| compound | space group | case | functional | result |
|---|---|---|---|---|
| Pd$_{5}$Al$_{3}$ | Pbam | Sn$_{\mathrm{Pd}}$ center (next to 6 Al and 7 Pd), substituted fraction x = 1/20 | r2SCAN | a-axis lattice constant 5.429 angstrom; b-axis lattice constant 10.63 angstrom; c 4.058 angstrom; mean dopant–neighbour distance over the 13 closest atoms 2.869 angstrom; relative change in mean atomic volume 2.373 % |
| Ba$_{2}$Rh$_{3}$PdSb$_{4}$ | P$\bar{4}$m2 | - | r2SCAN+SOC | N(E) within ~0.4 eV of E$_{F}$ 0.606 states/eV per atom |
| HfTi$_{2}$VSi$_{8}$ | P1 | neutral vanadium-on-Si antisite defect (next to 2 Hf, 2 Si and 4 Ti), simulation box of 36 atoms | MS-PBEl | N(E) within ~0.4 eV of E$_{F}$ 0.379 states/eV per atom |
| P4N6O | Pnnm | (010) surface, 3.4 Å film | HSE06 | specific surface energy 1.4 J/m^2 |